First-principles data

With vdW-DF-cx, we obtain for Ba_{Sr} in SrCa5 in #12 (on 1 of 6 sublattice sites) a DOS within ~0.4 eV of EF of 1.124 states/eV per atom.
With GGA-PBE, we obtain for Pd substituting for Ni in NiAl3 in Cmmm (25% Pd) a DOS within ~0.4 eV of EF of 0.393 states/eV per atom.
With r2SCAN meta-GGA, we obtain for Al_{Si} (site 4 of 5) in Ta2W2Ge3Si5 in #6 (x_Al = 10%) a DOS within ~0.4 eV of EF of 0.248 states/eV per atom.
Calculations on Ge_{i}^{×} in Si4GeC3 in #215 (32-atom supercell) with GGA-PBEsol yield a DOS within ~0.4 eV of EF of 0.105 states/eV per atom.
Calculations on W2GeSi3 in #10 with GGA-PBEsol yield a DOS within ~0.4 eV of EF of 0.161 states/eV per atom.
Calculations on Ti2CN in #166 with MS2 yield a DOS within ~0.4 eV of EF of 0.299 states/eV per atom.
With GGA-PBEsol, we obtain for Ta4InTe4Se4 in #216 (remark: doubtful) a DOS within ~0.4 eV of EF of 0.430 states/eV per atom.
With r2SCAN+D3(BJ)-ATM, we obtain for In_{Au} in Mo6IrAu in #200 (on 1 of 4 sublattice sites) (remark: doubtful: the average over energy may be far from the value at the Fermi level itself, and can even change the other way) a DOS within ~0.4 eV of EF of 0.939 states/eV per atom.
Calculations on Pb4HfNbTi2O12 in #38 with GGA-PBE (remark: doubtful) yield a DOS within ~0.4 eV of EF of 0.195 states/eV per atom.
With DFT-LDA, we obtain for GaAlNAs in #156 a DOS within ~0.4 eV of EF of 0.091 states/eV per atom.
Calculations on V_{La}^{×} in LaNi2Ge2 in #139 (25-atom supercell) with GGA-PBEsol (remark: doubtful: the average over energy may be far from the value at the Fermi level itself, and can even change the other way) yield a DOS within ~0.4 eV of EF of 0.757 states/eV per atom.
With GFN1-xTB (tight binding), we obtain for Si11C in #8 a DOS within ~0.4 eV of EF of 0.109 states/eV per atom.